Computed values

a free-standing (101) film of 4 cation layers cut from polar orthorhombic (Pca21) Hf0.5Zr0.5O2, polar axis c, Hf and Zr in alternate planes, bare | HSE06 on r2SCAN+rVV10 geometries (remark: not checked against measurements; it may have no barrier to the lower form; only metastable) | vacuum level on the side the polarization points toward minus that on the opposite side -1.00 eV
freestanding (001)-oriented HfO$_{2}$ thin film 6 cation layers thick, cut from the ferroelectric orthorhombic Pca2_1 phase, polar axis c, with 1 H2O taken up on each face per 26 Å² cell, faces named by its polarization as cut | LDA on r2SCAN+rVV10 geometries (remark: not checked against measurements; the film left that phase as it relaxed, and what it became depends on the search; sensitive to the arrangement of H) | vacuum level on the side the polarization points toward minus that on the opposite side -0.46 eV
a free-standing (0001) film of 6 cation layers cut from wurtzite (P63mc) ZnO, 2×2 cell, with 1 × (F⁻ added on the positive face and H⁺ added on the negative face) per 36 Å² cell | LDA on r2SCAN+rVV10 geometries (remark: not checked against measurements; unsure, as the film's gap is nearly or fully closed in r2SCAN+rVV10; sensitive to the arrangement of H) | vacuum level on the side the polarization points toward minus that on the opposite side -2.05 eV